Computed values

Compound, System, Method, Remark, Result
wurtzite-structure GaN containing 12.5 at.% lithium and 25 at.% zirconium relative to total cations, "fully relaxed Ga30Zr12Li6N48 supercell, one special quasi-random structure", DFT (LDA), the same calculation in r2SCAN+rVV10 missed its lab check, electronic dielectric constant in the basal plane 6.53; high-frequency dielectric constant parallel to the c axis 6.83
gas-phase dissociative ionization e⁻ + GaMe2(AsH3) → GaMe2 + AsH3⁺ + 2 e⁻, -, CCSD(T)//ωB97X-D3(BJ), not checked against measurements, thermochemical onset at 0 K 9.90 eV
amorphous In-Ga-Zn-O (In:Ga:Zn = 1:3:2), "Ga atom (bonded to 5 O; 2.76 Å from the defect) at interstitial H (charge +1; as a hydroxyl; nearest metals Zn at 2.4 Å, Zn at 2.5 Å, Ga at 2.6 Å, Zn at 2.7 Å and In at 2.7 Å)", LAK on r²SCAN geometries, such values missed their lab check; a learned potential made the glass, ⁷¹Ga quadrupole coupling constant (C_Q) 16.6 MHz
silicon-I, "Cr at a substitutional site, charge -1, spin 3/2, about C3v symmetry, nucleus: Cr with 4 Si at 2.43 Å, part of the defect and with the most spin", DFT-HSE06, -, net spin within the atom's Voronoi cell 3.576 electrons; atomic s spin population ρs (PAW sphere) 0.043 electrons; p-projected spin magnetization within the atom's PAW sphere 0.008 electrons; d contribution to the site's PAW-sphere spin magnetisation 3.293 electrons